First-principles data

formula; symmetry; case; functional; remark; result; experiment
ZnSc2O4; Fd-3m; -; r2SCANh; -; calculated band gap 4.62 eV; -
(110) B3 MgTe surface; -; -; r2SCAN+rVV10; -; ionization potential 6.11 eV; -
(110) AgHg2BS4 surface; Pmn21; -; r2SCAN+rVV10; -; ionization potential 5.67 eV; -
CuAl2AsSe2; I-4m2; -; DFT-r2SCAN; -; "lattice thermal conductivity along a at 300 K by the Boltzmann equation in r2SCAN 10.04 W/(m K); lattice thermal conductivity along b at 300 K by the Boltzmann equation in r2SCAN 10.04 W/(m K); lattice thermal conductivity along c at 300 K by the Boltzmann equation in r2SCAN 4.79 W/(m K); free path beyond which half of the heat is carried at 300 K by the Boltzmann equation in r2SCAN 92.8 nm; mean lattice thermal conductivity with one isotope of each element at 300 K by the Boltzmann equation in r2SCAN 8.41 W/(m K); share of the heat-carrying phonons' scattering that is by four-phonon collisions in r2SCAN at 300 K 15.9 %"; -
Mn2Co21B6; Fm-3m; -; DFT-r2SCAN; -; "largest atomic moment 3.46 μB; magnetisation 1.50 T; size of the spin polarisation at Fermi level 49 %; lead of parallel spins over the best other order 22 meV per magnetic atom"; -
Ti4N5; I4/m; wavelength: 633, thickness: 10; DFT-r2SCAN; -; contrast of the reflectance between polarisations at 633 nm 6 points; -
(101) Ti5InSb2 surface; I4/mcm; -; DFT-r2SCAN; -; surface energy 1.42 J/m2; -
InSb2Te4; R-3m; -; r2SCAN+rVV10; -; "depth of a free layer's highest filled level below the vacuum's 4.64 eV; step in the vacuum level across a free layer 0.00 eV; calculated excess of a free layer's band gap over the crystal's 0.00 eV; net moment of a free layer 0 μB per nm²; exfoliation energy 21.8 meV/Å²"; -
NaScSnO4; Pmc21; -; r2SCAN+rVV10; -; "shear modulus 73 GPa; Young's modulus 185 GPa"; -
(001) Hf2Ti2N3 surface; C2/m; -; DFT-r2SCAN; -; surface energy 2.18 J/m2; -
YIrAl; P-62m; -; DFT-r2SCAN; -; magnetic moment 0.00 μB/atom; -
zinc-blende CoO; -; -; DFT-HSE06; -; formation energy -1.49 eV/atom; CoO (Fm-3m): formation enthalpy = -56.9 kcal/mol (298 K)
Tb2ZrSe5; Pnma; (110) surface; DFT-r2SCAN; -; surface energy 0.66 J/m2; -
SrPd5; P6/mmm; -; DFT-r2SCAN; -; "resistivity at 300 K of a square wire 8 nm wide in r2SCAN, with any correction for spin-orbit coupling 23.4 μΩ cm; Drude lifetime of the electrons at 300 K 10.9 fs; phonon-limited resistivity at 77 K by Ziman's formula in r2SCAN, with any correction for spin-orbit coupling 4.13 μΩ cm; plasma energy in r2SCAN 4.67 eV; rise of the phonon-limited resistivity with temperature at 300 K in r2SCAN, with any correction for spin-orbit coupling 0.347 % per K; ratio of the highest to the lowest resistivity by direction in r2SCAN, with any correction for spin-orbit coupling 1.31"; -
HgIn4Te3; P2/c; -; r2SCAN+rVV10; -; "shear modulus 12 GPa; Young's modulus 34 GPa"; -
Na6Au2Zn; C2/m; -; DFT-r2SCAN; -; formation energy -0.17 eV/atom; -
(0001) LaGaTe2 surface; R-3m; -; DFT-r2SCAN; may be polar; surface energy 0.54 J/m2; -
Ag3Pb2Cl7; Cmc21; -; r2SCAN+rVV10; -; "density 5.59 g/cm³; energy above competing phases 43 meV/atom; cohesive energy 3.10 eV/atom"; -
Sr3Ir(CN)3; P63/m; -; r2SCAN's bands fitted to HSE06's (with spin-orbit coupling); -; band gap of the bands used, in HSE06 with spin-orbit coupling 1.58 eV; -
Sn5Te6; R-3m; -; HSE06+D3; -; "share of the heat-carrying phonons' scattering that is by four-phonon collisions at 300 K by the Boltzmann equation in HSE06 8.7 %; free path beyond which half of the heat is carried at 300 K by the Boltzmann equation in HSE06 21.5 nm; rise in the lattice thermal conductivity in HSE06 at 300 K with one isotope of each element 1.2 %"; -
MgHg2CdTe4; I-42m; -; r2SCAN+rVV10; -; volume 34.3 Å³/atom; -
Ba3ZnIn; Pmc21; -; DFT-r2SCAN; the magnetic order is undecided; "largest atomic moment 0.07 μB; magnetisation 0.01 T; size of the spin polarisation at Fermi level 8 %"; -
CaHfPt2; Fm-3m; -; r2SCAN, with independent particles; -; "film's extinction coefficient k at 365 nm 1.17; film's refractive index n at 365 nm 2.14"; -
SrFeSbO5; P-1; -; r2SCAN+U; -; volume 13.6 Å³/atom; -